HISS run on CoITe, neutral V_Co in a sheet, calculated in a cell of 36 atoms (remark: doubtful: the cells may be in different spin or electronic states, so their differences needn't come from the stated change) finished: calculated widest gap near the Fermi level = 0.677 eV, calculated gap between filled and empty levels = 0.677 eV, largest spin moment on one atom = 0.974 μB
DFT (LDA) run on GeNi2Zn2(10-10) (P-3m1), 13.6 Å thick film (remark: doubtful: it includes the strain energy of another functional's geometry) finished: surface energy = 2.0 J/m2
DSH run on K2O6SnTe (R3), neutral V_K (site 2 of 2), calculated in a cell of 40 atoms finished: calculated gap between filled and empty levels = 0.000 eV, net spin moment of the cell = 1 μB, largest spin moment on one atom = 0.163 μB
DFT (LDA) run on AlAs3In4P2(010) (Cm), 6.3 Å thick film (remark: doubtful: it includes the strain energy of another functional's geometry) finished: surface energy = 0.8 J/m2
AM05 run on CMgTi2(10-10) (P63/mmc), 13.3 Å thick film (remark: doubtful: it includes the strain energy of another functional's geometry) finished: surface energy = 2.3 J/m2
r2SCAN+SOC run on Hf4N7Ti3 (R3m), C_N (site 5 of 7), C doping level: 14.3% finished: density of states within about 0.4 eV of the Fermi level = 0.323 states/eV per atom
hybrid DFT (HSE06) run on AuNiTe4 (P2/m), Al_Au, 1 out of 4 (remark: doubtful: it includes the strain energy of another functional's geometry) finished: substitution energy = -0.6 eV
DFT (r2SCAN) run on GePtSi2Zr2, (100) thin film, around 8 Å in thickness, indices relative to the ordered structure's axes, outermost Ge exchanged for Ti finished: magnetic moment = 0.2 μB/atom